Calculated properties

PBEsol gives trigonal ordered MgS0.5Se0.5 in #156 a hole effective mass m_h* harmonically averaged over directions of 0.642 m_0, a modulus of rigidity (Hill average) of 16.08 GPa, a Young's modulus E in the Hill approximation of 43.78 GPa, a C11 of 76.63 GPa and a C12 of 45.05 GPa.
HSE06 predicts that Ruddlesden–Popper V2Sr3O7 (remark: doubtful: the run may have ended in a false, metastable or unconverged electronic or spin state) has a largest atomic spin magnetic moment of 1.061 μ_B.
r2SCAN+rVV10 predicts that trigonal BiIn5Ag2Ni2 in #156 ((0001) biaxial strain, ε = -3%) has an average in-plane stress (tensile positive) of -3.337 GPa.
PET-OMat-S (machine-learned potential) gives tetragonal WLiNaO4 in #82 a K_0 of 28 GPa.
MS1 gives tetragonal In5RhEr in #123 an electronic DOS in a window of about ±0.2 eV centered on the Fermi energy of 0.900 states/eV per atom, an electron spin polarization in an energy window around E_F of -69.29 % and a largest atomic spin magnetic moment of 2.517 μ_B.
MS-B86bl predicts that monoclinic CoMn2S2O4 in #8 (+1.6% uniaxial deformation along [010]) has a total magnetic moment per atom of 0.7 Bohr magnetons per atom.
LDA+U predicts that rhombohedral AlCr2ScO6 in #146 (+1.6% uniaxial deformation along [0001]) has a largest atomic spin magnetic moment of 2.592 μ_B, a strain energy of 1.894 meV/atom and a σ_uniaxial (tensile > 0) of 4.019 GPa.
GW (G0W0@r2SCAN) gives NaRhS2 in R-3m a calculated direct band gap of 1.933 eV.
r2SCANh predicts that HfV2WO10 in P4 (remark: doubtful: the cell's symmetry or starting geometry may have kept it from a lower structure) has a lowest photon energy hν with α ≥ 10 μm⁻¹ of 4.081 eV.
MACE-MPA-0 (machine-learned potential) predicts that orthorhombic GaSc2Sb in #63 has a K_0 of 61 GPa.
HSE06 predicts that orthorhombic TaV2Ge6 in #21 (lattice fixed to that of Hf2TaGe6) has a calculated bandgap energy of 0.0 eV.
PET-OMat-S (machine-learned potential) predicts that Zr6Al2PN in C2/m has a volume of 19 Å³ per atom.